fluorinated monoclinic ZrO2(-111), with 18.0 F per nm², reaction Zr* + F* + Ga(NMe2)3(g) → Zr(NMe2)* + GaF(NMe2)2(g) at a top Zr atom (originally bonded to 6 F; already out on the surface, 6.4 Å from its lattice site), in a rebuilt form of the surface, 1.33 nm² cell / rev-vdW-DF2//r2SCAN+rVV10 (remark: not checked against measurements; includes a rearrangement of the surface; the surface has many rebuilt forms, and lower ones may exist; the surface is metastable, as it has a lower form) / ΔE of ligand uptake: 0.13 eV
β-ZrF4(100) + 1 ZrF4 unit, reaction ZrI* + F* + HI(g) → ZrI2* + HF(g) at the added Zr atom (originally bonded to 6 F), 1.54 nm² cell / ωB97M-V//r2SCAN+rVV10 (remark: not checked against measurements) / ΔE of ligand uptake: 0.42 eV